Relaxed structures from a DFT study of interstitial Ni at the As core of the Lomer edge dislocation in GaAs (F-43m)

They can include metastable forms and reference structures, such as a clean host or a free molecule. Learned potentials proposed many of the starting structures, and made any amorphous part.

The defect in the dipole's cell (As280Ga280Ni, charge +1, net moment 0.5 μB), relaxed in r2SCAN:
561
Lattice="19.9079 -20.1493 -2.0116 19.9108 20.1493 1.9971 0 0 16.0337" pbc="T T T"
Ga 19.972 -17.993 -0.005
As 22.061 -16.558 -0.009
As 18.112 -16.478 0.001
Ga 24.435 -12.285 -0.01
Ga 20.447 -12.245 -0.008
Ga 16.55 -12.141 -0.006
Ga 12.634 -11.98 -0.006
As 26.511 -10.886 -0.011
As 18.534 -10.753 -0.008
As 22.457 -10.811 -0.01
As 10.617 -10.674 -0.005
As 14.639 -10.678 -0.007
Ga 8.629 -6.676 -0.002
Ga 12.598 -6.676 -0.007
Ga 16.498 -6.567 -0.008
Ga 20.359 -6.481 -0.009
Ga 24.353 -6.479 -0.01
Ga 28.366 -6.424 -0.011
Ga 32.632 -6.442 -0.011
As 10.616 -5.364 -0.004
As 6.726 -5.226 -0.002
As 14.504 -5.225 -0.006
As 18.35 -5.037 -0.008
As 22.301 -5.027 -0.009
As 26.309 -4.965 -0.01
As 30.515 -5.034 -0.01
As 34.726 -5.002 -0.013
Ni 31.543 -2.927 -0.003
Ga 9.398 -1.242 -0.005
Ga 11.83 -1.244 -0.003
Ga 5.565 -0.822 -0.003
Ga 15.67 -0.822 -0.006
Ga 1.571 -0.736 -0.002
Ga 19.68 -0.74 -0.007
Ga 23.708 -0.691 -0.009
Ga 37.387 -0.681 -0.015
Ga 27.786 -0.613 -0.01
Ga 33.467 -0.48 -0.015
As 32.945 -1.985 1.84
As 19.564 -19.397 1.995
Ga 18.309 -15.078 2.007
Ga 22.267 -15.138 1.997
As 20.342 -13.662 2
As 24.353 -13.736 1.995
As 16.48 -13.515 1.999
Ga 18.532 -9.363 1.997
Ga 22.453 -9.369 1.996
Ga 26.492 -9.405 2
Ga 10.616 -9.333 2
Ga 14.629 -9.334 1.997
As 8.608 -8.017 2.002
As 12.625 -8.017 1.998
As 16.579 -7.933 1.997
As 20.469 -7.901 1.996
As 24.458 -7.933 1.997
As 28.498 -7.889 2.003
Ga 10.61 -4.033 2
Ga 6.843 -3.865 2.003
Ga 14.383 -3.865 1.997
Ga 18.149 -3.626 1.996
Ga 22.101 -3.598 1.996
Ga 26.144 -3.52 2.004
Ga 34.894 -3.507 1.959
Ga 30.298 -3.414 1.951
As 8.789 -2.515 1.998
As 12.437 -2.517 2.004
As 5.125 -2.212 2.001
As 16.104 -2.211 1.999
As 20.03 -2.144 1.997
As 24.014 -2.11 1.997
As 37.04 -2.106 1.982
As 28.113 -2.013 2.004
Ga 8.191 1.91 2.001
Ga 13.04 1.909 2.001
Ga 4.069 2.103 2.004
Ga 17.171 2.098 1.999
Ga 21.185 2.149 1.998
Ga 25.123 2.212 1.997
Ga 35.977 2.255 2.015
Ga 28.803 2.67 1.982
Ga 32.269 2.69 1.984
As 10.618 3.108 2.001
As 6.252 3.47 2
As 14.987 3.464 2.002
As 19.092 3.583 2
As 23.064 3.64 1.998
As 26.779 3.926 1.991
As 34.293 3.942 1.994
As 30.528 4.278 1.993
Ga 8.601 7.718 2.001
Ga 12.637 7.717 2.001
Ga 16.711 7.859 2
Ga 20.701 7.896 1.999
Ga 24.597 8.005 1.996
Ga 28.512 8.168 1.994
As 10.618 9.24 2.001
As 14.636 9.259 2
As 18.689 9.331 2
As 22.611 9.392 1.998
As 26.506 9.47 1.996
Ga 24.643 13.581 1.997
Ga 16.786 13.661 1.999
Ga 20.78 13.667 1.998
As 18.838 15.118 1.997
As 22.791 15.11 1.997
Ga 33.216 -0.644 3.941
Ga 19.954 -18 4
As 22.048 -16.563 3.999
As 18.075 -16.51 3.998
Ga 24.433 -12.286 4.001
Ga 20.446 -12.245 4.004
Ga 16.547 -12.142 4.003
Ga 12.632 -11.981 4.005
As 26.51 -10.888 4.004
As 18.533 -10.754 4.002
As 22.457 -10.811 4.001
As 10.616 -10.674 4.005
As 14.638 -10.678 4.002
Ga 8.627 -6.675 4.006
Ga 12.598 -6.675 4.001
Ga 16.5 -6.565 4.001
Ga 20.366 -6.478 4
Ga 24.368 -6.472 4.001
Ga 28.459 -6.371 3.995
Ga 32.589 -6.361 3.975
As 10.614 -5.364 4.004
As 6.723 -5.225 4.006
As 14.505 -5.224 4.003
As 18.354 -5.036 4
As 22.31 -5.027 4
As 26.339 -4.975 4
As 34.701 -4.957 3.976
As 30.51 -4.835 3.977
Ga 9.395 -1.241 4.004
Ga 11.827 -1.242 4.006
Ga 5.554 -0.822 4.007
Ga 15.671 -0.821 4.003
Ga 1.547 -0.739 4.007
Ga 19.682 -0.74 4.003
Ga 23.711 -0.693 4.005
Ga 37.334 -0.69 3.99
Ga 27.786 -0.61 4.016
As 7.75 0.528 4.004
As 13.478 0.526 4.007
As 3.682 0.698 4.006
As 17.548 0.696 4.004
As 21.575 0.75 4.003
As 25.603 0.826 4.004
As 35.435 0.82 3.976
As 29.28 1.335 3.989
As 31.77 1.335 3.981
Ga 10.618 4.636 4.006
Ga 6.409 4.912 4.006
Ga 14.826 4.908 4.006
Ga 18.88 5.006 4.005
Ga 22.848 5.055 4.003
Ga 26.684 5.299 3.996
Ga 34.376 5.309 3.998
Ga 30.528 5.574 3.997
As 8.585 6.215 4.006
As 12.651 6.214 4.006
As 16.793 6.407 4.007
As 20.812 6.474 4.004
As 24.67 6.627 4
As 28.519 6.835 3.999
As 32.536 6.838 3.997
Ga 10.618 10.742 4.003
Ga 14.656 10.739 4.012
Ga 18.692 10.774 4.007
Ga 22.611 10.784 4.003
Ga 26.513 10.814 4.001
As 12.647 12.248 4.015
As 16.687 12.21 4.007
As 20.673 12.245 4.003
As 24.564 12.214 4.002
Ga 22.991 16.522 4.001
Ga 19.042 16.554 3.998
As 21.114 18.007 3.997
As 19.554 -19.401 6.004
Ga 18.293 -15.098 6.003
Ga 22.261 -15.14 6.003
As 20.33 -13.673 6.003
As 24.349 -13.738 6.003
As 16.475 -13.522 6.004
Ga 18.533 -9.36 6.004
Ga 22.457 -9.365 6.003
Ga 26.501 -9.39 6.002
Ga 30.527 -9.39 5.999
Ga 10.614 -9.331 6.008
Ga 14.629 -9.332 6.004
As 8.606 -8.016 6.011
As 12.624 -8.016 6.006
As 16.579 -7.932 6.005
As 20.471 -7.899 6.004
As 24.463 -7.928 6.004
As 28.509 -7.868 6
Ga 10.608 -4.032 6.008
Ga 6.837 -3.865 6.011
Ga 14.385 -3.864 6.006
Ga 18.158 -3.625 6.005
Ga 22.125 -3.596 6.004
Ga 26.211 -3.518 6.003
Ga 34.831 -3.518 5.992
Ga 30.521 -3.355 5.995
As 8.785 -2.515 6.007
As 12.437 -2.517 6.012
As 5.116 -2.214 6.01
As 16.109 -2.212 6.007
As 20.044 -2.146 6.005
As 24.05 -2.115 6.005
As 36.993 -2.112 5.994
As 28.212 -2.021 6.004
As 32.825 -2.024 5.979
Ga 8.186 1.909 6.009
Ga 13.039 1.909 6.01
Ga 4.058 2.1 6.011
Ga 17.171 2.098 6.008
Ga 21.185 2.149 6.008
Ga 25.121 2.211 6.009
Ga 35.925 2.199 5.989
Ga 28.794 2.674 5.996
Ga 32.263 2.665 5.995
As 10.616 3.107 6.01
As 6.245 3.468 6.009
As 14.986 3.464 6.011
As 19.092 3.583 6.01
As 23.062 3.641 6.008
As 26.772 3.929 6.002
As 34.282 3.926 5.996
As 30.531 4.267 5.997
Ga 8.603 7.72 6.011
Ga 12.634 7.72 6.01
Ga 16.71 7.86 6.013
Ga 20.7 7.896 6.009
Ga 24.597 8.004 6.005
Ga 28.512 8.167 6.004
As 10.617 9.245 6.011
As 14.635 9.258 6.016
As 18.689 9.331 6.011
As 22.612 9.391 6.007
As 26.506 9.469 6.006
Ga 24.639 13.583 6.006
Ga 16.764 13.686 6.002
Ga 20.772 13.67 6.006
As 18.828 15.124 6.003
As 22.785 15.111 6.005
Ga 19.954 -18.001 8.007
As 22.047 -16.564 8.006
As 18.075 -16.511 8.008
Ga 24.437 -12.281 8.005
Ga 20.447 -12.245 8.002
Ga 16.547 -12.142 8.005
Ga 12.632 -11.981 8.008
As 26.514 -10.879 8.006
As 18.533 -10.754 8.006
As 22.457 -10.811 8.004
As 10.616 -10.674 8.011
As 14.638 -10.678 8.007
Ga 8.626 -6.675 8.015
Ga 12.599 -6.674 8.009
Ga 16.501 -6.564 8.008
Ga 20.369 -6.477 8.007
Ga 24.377 -6.467 8.007
Ga 28.468 -6.371 8.006
Ga 32.581 -6.368 8.006
As 10.614 -5.363 8.013
As 6.721 -5.225 8.015
As 14.506 -5.224 8.011
As 18.357 -5.036 8.009
As 22.316 -5.026 8.008
As 26.352 -4.973 8.007
As 34.693 -4.967 8.004
As 30.521 -4.846 8.006
Ga 9.393 -1.241 8.012
Ga 11.827 -1.242 8.014
Ga 5.549 -0.823 8.014
Ga 15.673 -0.822 8.011
Ga 1.539 -0.741 8.015
Ga 19.687 -0.741 8.01
Ga 23.722 -0.696 8.008
Ga 37.323 -0.698 8.002
Ga 27.811 -0.619 8.007
Ga 33.234 -0.628 8.003
As 7.747 0.527 8.012
As 13.479 0.525 8.015
As 3.676 0.696 8.014
As 17.551 0.694 8.011
As 21.581 0.747 8.01
As 25.616 0.82 8.009
As 35.429 0.819 8.001
As 29.281 1.341 8.005
As 31.769 1.336 8.004
Ga 10.617 4.636 8.014
Ga 6.407 4.912 8.014
Ga 14.824 4.909 8.015
Ga 18.879 5.007 8.014
Ga 22.846 5.056 8.011
Ga 26.683 5.3 8.007
Ga 34.373 5.296 8.003
Ga 30.531 5.564 8.005
As 8.584 6.216 8.015
As 12.649 6.216 8.015
As 16.791 6.408 8.017
As 20.81 6.475 8.013
As 24.668 6.628 8.009
As 28.522 6.83 8.006
As 32.537 6.831 8.003
Ga 14.639 10.766 8.01
Ga 18.683 10.783 8.012
Ga 22.607 10.785 8.011
Ga 26.511 10.816 8.009
As 16.677 12.227 8.01
As 20.669 12.247 8.011
As 24.561 12.215 8.01
As 12.628 12.293 8.004
Ga 22.977 16.523 8.009
Ga 19.011 16.555 8.008
As 21.093 18.004 8.007
As 19.564 -19.397 10.013
Ga 18.309 -15.079 9.999
Ga 22.267 -15.138 10.007
As 20.342 -13.662 10.005
As 24.353 -13.737 10.006
As 16.48 -13.516 10.009
Ga 18.534 -9.362 10.01
Ga 22.456 -9.368 10.008
Ga 26.501 -9.39 10.01
Ga 30.527 -9.39 10.013
Ga 10.615 -9.333 10.015
Ga 14.63 -9.334 10.011
As 8.607 -8.017 10.018
As 12.625 -8.017 10.013
As 16.58 -7.933 10.012
As 20.471 -7.9 10.011
As 24.462 -7.929 10.008
As 28.509 -7.868 10.013
Ga 10.608 -4.033 10.017
Ga 6.837 -3.865 10.02
Ga 14.385 -3.864 10.014
Ga 18.158 -3.626 10.013
Ga 22.125 -3.596 10.012
Ga 26.212 -3.518 10.01
Ga 34.831 -3.518 10.016
Ga 30.521 -3.354 10.018
As 8.786 -2.516 10.015
As 12.437 -2.517 10.02
As 5.116 -2.214 10.019
As 16.109 -2.213 10.015
As 20.044 -2.146 10.014
As 24.05 -2.115 10.012
As 36.993 -2.112 10.011
As 28.212 -2.021 10.01
As 32.826 -2.024 10.027
Ga 8.185 1.909 10.016
Ga 13.039 1.908 10.017
Ga 4.058 2.099 10.018
Ga 17.171 2.098 10.015
Ga 21.185 2.147 10.012
Ga 25.121 2.211 10.01
Ga 35.925 2.199 10.013
Ga 28.794 2.673 10.015
Ga 32.263 2.665 10.014
As 10.616 3.107 10.017
As 6.245 3.467 10.016
As 14.985 3.463 10.018
As 19.092 3.581 10.016
As 23.063 3.64 10.013
As 26.772 3.929 10.012
As 34.282 3.926 10.01
As 30.531 4.267 10.013
Ga 8.605 7.726 10.017
Ga 12.633 7.727 10.017
Ga 16.704 7.869 10.017
Ga 20.697 7.9 10.016
Ga 24.596 8.004 10.014
Ga 28.512 8.167 10.009
As 10.619 9.255 10.017
As 14.627 9.276 10.017
As 18.685 9.337 10.017
As 22.61 9.392 10.015
As 26.506 9.469 10.012
Ga 24.636 13.584 10.014
Ga 16.762 13.686 10.016
Ga 20.768 13.673 10.015
As 18.822 15.126 10.014
As 22.781 15.111 10.013
Ga 19.972 -17.993 12.012
As 22.061 -16.558 12.013
As 18.112 -16.478 12.005
Ga 24.434 -12.286 12.011
Ga 20.447 -12.245 12.012
Ga 16.55 -12.141 12.014
Ga 12.634 -11.98 12.018
As 26.51 -10.888 12.008
As 18.534 -10.753 12.015
As 22.458 -10.811 12.012
As 10.617 -10.674 12.02
As 14.639 -10.678 12.016
Ga 8.627 -6.676 12.022
Ga 12.599 -6.676 12.017
Ga 16.5 -6.566 12.016
Ga 20.366 -6.479 12.015
Ga 24.368 -6.473 12.012
Ga 28.46 -6.37 12.017
Ga 32.589 -6.361 12.036
As 10.615 -5.364 12.021
As 6.723 -5.226 12.023
As 14.505 -5.225 12.018
As 18.354 -5.037 12.017
As 22.311 -5.027 12.016
As 26.339 -4.976 12.014
As 34.701 -4.957 12.032
As 30.512 -4.833 12.037
Ga 9.395 -1.241 12.02
Ga 11.828 -1.243 12.022
Ga 5.554 -0.822 12.022
Ga 15.671 -0.822 12.019
Ga 1.547 -0.74 12.024
Ga 19.683 -0.741 12.016
Ga 23.712 -0.694 12.011
Ga 37.334 -0.691 12.014
Ga 27.787 -0.61 11.999
As 7.75 0.528 12.02
As 13.478 0.525 12.023
As 3.682 0.698 12.023
As 17.548 0.695 12.019
As 21.575 0.749 12.017
As 25.604 0.825 12.014
As 35.436 0.82 12.026
As 29.281 1.335 12.021
As 31.771 1.335 12.028
Ga 10.619 4.636 12.019
Ga 6.41 4.912 12.019
Ga 14.825 4.909 12.02
Ga 18.879 5.006 12.018
Ga 22.848 5.054 12.017
Ga 26.684 5.299 12.018
Ga 34.375 5.309 12.008
Ga 30.528 5.574 12.012
As 8.586 6.217 12.019
As 12.65 6.216 12.019
As 16.792 6.408 12.018
As 20.811 6.474 12.019
As 24.669 6.626 12.018
As 28.518 6.835 12.013
As 32.536 6.838 12.01
Ga 14.639 10.766 12.024
Ga 18.683 10.783 12.021
Ga 22.607 10.786 12.018
Ga 26.511 10.815 12.016
As 16.677 12.226 12.022
As 20.669 12.248 12.018
As 24.561 12.214 12.017
As 12.628 12.293 12.03
Ga 22.977 16.523 12.018
Ga 19.011 16.555 12.021
As 21.093 18.004 12.018
Ga 33.217 -0.643 12.064
As 19.599 -19.388 14.02
Ga 18.309 -15.077 14.02
Ga 22.269 -15.137 14.019
As 20.343 -13.662 14.019
As 24.355 -13.736 14.017
As 16.482 -13.513 14.021
Ga 18.532 -9.363 14.02
Ga 22.453 -9.37 14.018
Ga 26.492 -9.406 14.012
Ga 10.616 -9.333 14.024
Ga 14.63 -9.334 14.021
As 8.608 -8.017 14.027
As 12.625 -8.017 14.022
As 16.579 -7.933 14.021
As 20.469 -7.901 14.02
As 24.458 -7.933 14.017
As 28.498 -7.889 14.009
Ga 10.61 -4.034 14.025
Ga 6.842 -3.866 14.028
Ga 14.383 -3.866 14.022
Ga 18.149 -3.627 14.021
Ga 22.102 -3.599 14.02
Ga 26.146 -3.52 14.009
Ga 34.892 -3.508 14.049
As 8.789 -2.516 14.023
As 12.437 -2.517 14.027
As 5.125 -2.213 14.027
As 16.104 -2.212 14.023
As 20.031 -2.144 14.022
As 24.015 -2.11 14.019
As 37.039 -2.107 14.023
As 28.116 -2.013 14.011
Ga 8.192 1.91 14.024
Ga 13.04 1.909 14.025
Ga 4.069 2.103 14.025
Ga 17.171 2.098 14.023
Ga 21.185 2.149 14.021
Ga 25.123 2.212 14.021
Ga 35.977 2.255 13.987
Ga 28.803 2.669 14.029
Ga 32.269 2.69 14.025
As 10.618 3.108 14.024
As 6.252 3.47 14.023
As 14.986 3.464 14.026
As 19.092 3.583 14.024
As 23.064 3.64 14.022
As 26.779 3.925 14.023
As 34.293 3.942 14.012
As 30.528 4.278 14.017
Ga 8.604 7.72 14.024
Ga 12.634 7.72 14.024
Ga 16.711 7.859 14.021
Ga 20.701 7.896 14.022
Ga 24.597 8.005 14.021
Ga 28.512 8.168 14.018
As 10.617 9.245 14.023
As 14.635 9.258 14.017
As 18.689 9.331 14.022
As 22.611 9.392 14.022
As 26.506 9.47 14.02
Ga 24.639 13.582 14.021
Ga 16.764 13.685 14.029
Ga 20.772 13.67 14.023
As 18.828 15.124 14.025
As 22.785 15.11 14.022
Ga 30.306 -3.411 14.065
As 32.942 -1.987 14.164
As 7.757 0.53 16.028
As 13.479 0.526 16.031
As 3.698 0.702 16.031
As 17.547 0.696 16.028
As 21.573 0.75 16.026
As 25.605 0.824 16.026
As 35.574 0.923 16.017
As 29.309 1.316 16.023
As 31.811 1.347 16.021
Ga 10.619 4.636 16.029
Ga 6.411 4.912 16.029
Ga 14.827 4.908 16.03
Ga 18.88 5.006 16.028
Ga 22.848 5.054 16.027
Ga 26.683 5.302 16.024
Ga 34.382 5.308 16.02
Ga 30.53 5.577 16.022
As 8.586 6.215 16.029
As 12.652 6.214 16.029
As 16.793 6.407 16.029
As 20.812 6.474 16.028
As 24.668 6.628 16.025
As 28.519 6.836 16.023
As 32.54 6.837 16.02
Ga 10.618 10.742 16.031
Ga 14.656 10.739 16.021
Ga 18.692 10.774 16.026
Ga 22.611 10.784 16.026
Ga 26.513 10.815 16.025
As 12.647 12.248 16.019
As 16.687 12.21 16.024
As 20.673 12.245 16.026
As 24.564 12.214 16.026
Ga 22.991 16.522 16.026
Ga 19.041 16.553 16.03
As 21.113 18.007 16.027
